Calculated properties

Task: estimate the HSE06-D3(BJ)//r2SCAN+rVV10 result for the reaction Mo(CO)6 → Mo(CO)5* + CO at a full inhibitor layer of hexafluoroacetylacetone (enol) (bound by Hhfac + NH2* → C5HO2F6* + NH3; 1.7 per nm²), less one molecule per cell, on amorphous Si3N4 with 4.3 NH2 and 4.3 NH per nm² (1.16 nm² cell) (remark: not checked against measurements; its edge-sharing tetrahedra may be unusually reactive; one patch of a glass that a learned potential made; the slab has a lower form).
Answer: ΔETS (vs. separated reactants) 0.82 eV, Ea from the adsorbed state 1.55 eV, change in transition-state energy on inhibition, inhibited minus uninhibited, most favourable site on each surface 0.33 eV, reaction energy from the separated reactants to the adsorbed products 0.09 eV and energy of the separated products relative to the separated reactants 0.26 eV

Q: What does optB88-vdW//r2SCAN+rVV10 give for the reaction [C6H17N2Si]* + Mo(C6H6)2 → [C6H17N2Si]Mo(C6H6)* + C6H6 at a full inhibitor layer of bis(dimethylamino)dimethylsilane (bound by SiMe2(NMe2)2 → SiC6H17N2* + ½ H2; 2.0 per nm²) on bare Mo(110) (1.54 nm² cell) (remark: not checked against measurements; a spectator ligand has slipped on or left its metal; a structure isn't fully relaxed; from a constrained structure, not a true saddle)?
A: The ΔETS (vs. separated reactants) is 1.75 eV.

Task: estimate the r2SCAN+rVV10 result for the reaction HfCl4 → HfCl3* + Cl* at a full inhibitor layer of trimethylamine (bound by NMe3 → C3H8N* + ½ H2; 3.4 per nm²) on bare (110) face of tungsten (1.48 nm² supercell) (remark: not checked against measurements; the inhibitors move aside, over an unknown barrier; the top may be a constrained point on the way into the layer).
Answer: ΔETS (vs. separated reactants) -0.30 eV and change in transition-state energy on inhibition, inhibited minus uninhibited, most favourable site on each surface 2.72 eV

Q: What does PBE0-D3(BJ) on r2SCAN+rVV10 geometries give for the reaction Se-Se + HF → Se-F + H-Se of one molecule with one Se-Se bond in GeSe2 (amorphous) (lowest identified by screening such bonds) (remark: barely checked against measurements; a learned potential made the glass; probably about 0.2 eV too low, to judge by coupled cluster on molecules)?
A: The energy of the transition state with respect to the separated reactants (free molecule and glass) is 1.11 eV.

Task: estimate the rev-vdW-DF2//r2SCAN+rVV10 result for the reaction MoO2Cl2 → MoO2Cl* + Cl* at a full inhibitor layer of 3-hexyne (bound by hexyne → C6H9* + ½ H2; 3.2 per nm²), less one molecule per cell, on bare Ru(0001) (1.57 nm² cell) (remark: not checked against measurements; the top may be a constrained point on the way into the layer).
Answer: ΔETS (vs. separated reactants) -0.30 eV

Task: estimate the optB88-vdW//r2SCAN+rVV10 result for the reaction O-[C5H13O2Si]* + HfI4 → O-HfI3* + [C5H13O2Si]I at a full inhibitor layer of trimethoxy(propyl)silane (bound by Si(nPr)(OMe)3 + H* → SiC5H13O2* + CH4O; 2.8 per nm²) on a-SiO2 (4.1 OH/nm²) (1.45 nm² supercell) (remark: not checked against measurements; a higher saddle may lie on the way; an unconfirmed saddle; one patch of a glass that a learned potential made; the slab has a lower form).
Answer: ΔETS (vs. separated reactants) 2.47 eV and Ea from the adsorbed state 3.14 eV

Q: What does optB88-vdW//r2SCAN+rVV10 give for the reaction O-H* + MoO2Cl2 → O-MoO2Cl* + HCl at a full inhibitor layer of 1,2-ethanedithiol (bound by ethanedithiol + OH* → C2H5S2* + H2O; 2.7 per nm²) on a-Al2O3 (7.2 OH/nm²) (1.11 nm² supercell) (remark: not checked against measurements; one patch of a glass that a learned potential made; the slab has a lower form)?
A: The ΔETS (vs. separated reactants) is 0.39 eV, the Ea from the adsorbed state is 1.49 eV, the reaction energy from the separated reactants to the adsorbed products is 0.10 eV and the energy of the separated products relative to the separated reactants is 0.17 eV.

Q: What does r2SCAN+rVV10 give for the reaction Mo(MeCp)(CO)2(NO) → O* + C8H7MoNO2* (Mo(MeCp)(CO)2(NO) = dicarbonyl(methylcyclopentadienyl)(nitrosyl)molybdenum) at a full inhibitor layer of butanethiol (bound by BuSH → C4H9S* + ½ H2; 5.6 per nm²), less one molecule per cell, on bare TiN(100) slab (1.78 nm² supercell) (remark: not checked against measurements; an unconfirmed saddle; the reference layer relaxed to a lower form)?
A: The ΔETS (vs. separated reactants) is 1.29 eV, the Ea from the adsorbed state is 1.88 eV and the change in transition-state energy on inhibition, inhibited minus uninhibited, most favourable site on each surface is 3.80 eV.

Task: estimate the optB88-vdW//r2SCAN+rVV10 result for the reaction O-[C4H12NSi]* + HfCl4 → O-HfCl3* + [C4H12NSi]Cl at a full inhibitor layer of bis(dimethylamino)dimethylsilane (bound by SiMe2(NMe2)2 + H* → SiC4H12N* + C2H7N; 1.7 per nm²) on a-HfO2 (6.7 OH/nm²) (1.19 nm² supercell) (remark: not checked against measurements; an unconfirmed saddle; one patch of a glass that a learned potential made).
Answer: ΔETS (vs. separated reactants) 0.78 eV and Ea from the adsorbed state 2.91 eV

Task: estimate the r2SCAN+rVV10 result for the reaction Si-OH + HF → Si-F + H2O of one molecule with one Si-OH bond in amorphous SiO2 network averaging 1/6 OH group per Si atom (model stoichiometry Si36O75H6) (for one reaction site picked to give a low-energy transition state, where O joining 1 H and 1 Si at 118° is displaced from Si bonded to 4 O, breaking a 1.62 Å bond) (remark: barely checked against measurements; the glass is a bond-switching model; probably about 0.2 eV too low, to judge by coupled cluster on molecules; the highest of 2 saddles).
Answer: energy of the transition state with respect to the separated reactants (free molecule and glass) 0.30 eV and activation barrier ΔE‡ referenced to the molecule's most stable precursor state at the bond 0.93 eV

Task: estimate the rev-vdW-DF2//r2SCAN+rVV10 result for the reaction O-[C4H12NSi]* + HfCl4 → O-HfCl3* + [C4H12NSi]Cl at a full inhibitor layer of bis(dimethylamino)dimethylsilane (bound by SiMe2(NMe2)2 + H* → SiC4H12N* + C2H7N; 3.1 per nm²), less one molecule per cell, on amorphous Ta2O5 with 4.7 OH per nm² (1.27 nm² cell) (remark: not checked against measurements; one patch of a glass that a learned potential made; the slab has a lower form).
Answer: ΔETS (vs. separated reactants) 0.95 eV and reaction energy from the separated reactants to the adsorbed products -0.36 eV

Task: estimate the r2SCAN+rVV10 result for the reaction Mo(C6H6)2 → Mo(C6H6)* + C6H6 on H/Si(100)-(2×1) at one H per dimer atom (1.18 nm² supercell) (remark: this method missed its lab check on barriers; a lower path may exist; a structure isn't fully relaxed; other bonds change too; the saddle covers only part of the step).
Answer: ΔETS (vs. separated reactants) 1.08 eV

Q: What does r2SCAN+rVV10 give for the reaction Al-N + H2O → Al-OH + H-N of one molecule with one Al-N bond in Al3O3N (amorphous) (single typical site, bond length 1.82 Å, target Al coordination: 2 O and 2 N, leaving N coordination: 4 Al, angles to the bond at N: 106°, 115°, 127°) (remark: barely checked against measurements; a learned potential made the glass; other bonds change too; probably about 0.2 eV too low, to judge by coupled cluster on molecules; the search is unsure in glasses with a metal; the attacked bond doesn't fully break)?
A: The energy of the transition state with respect to the separated reactants (free molecule and glass) is 1.80 eV.

Q: What does PBE0-D3(BJ) on r2SCAN+rVV10 geometries give for the reaction Si-C + NH3 → Si-NH2 + H-C of one molecule with one Si-C bond in hydrogenated amorphous silicon carbonitride (a-SiCN:H, 21 at.% H, Si46N32C26H28 cell) (single typical site, bond length 1.91 Å, target Si coordination: 2 N and 2 C, leaving C coordination: 4 Si, angles to the bond at C: 98°, 118°, 137°) (remark: barely checked against measurements; the glass is a bond-switching model; this glass's gap and easiest reactions may be those of defects; probably about 0.2 eV too low, to judge by coupled cluster on molecules)?
A: The energy of the transition state with respect to the separated reactants (free molecule and glass) is 2.21 eV and the activation barrier ΔE‡ referenced to the molecule's most stable precursor state at the bond is 2.75 eV.